Calculated properties

ordered Cd0.25Zn0.75O [P-4m2, #115], -1% uniaxial strain along [001] by optB86b-vdW => volume 13 A^3/atom
SnBa4SiTe8 [Pm, #6] by r²SCAN (remark: without LO-TO splitting) => top zone-centre optical mode 354 cm^-1
AlAgLaSr [F-43m, #216] by WC => electronic density of states near the Fermi level (within about 0.2 eV) 0.737 states/eV per atom, average vF 4.014 10⁵ m/s
Hf3TiC4 [Pmmm] by r²SCAN => formation energy per atom -1.1 eV per atom
Al4YSr [F-43m, #216], +1% biaxial strain in the (110) plane by HSE12s+SOC => computed band-gap energy 0.0 eV
Sr2CaZn3 [P4/mmm] by HSE12 => electronic density of states near the Fermi level (within about 0.2 eV) 0.566 states/eV per atom
NbInO4 [P2/c, #13] by r²SCAN => computed band-gap energy 3.8 eV
HgSb2Se2Cl2 [C2/m] by r2SCAN+D3(BJ) (remark: doubtful) => orientationally averaged effective hole mass (harmonic average) 2.390 m_0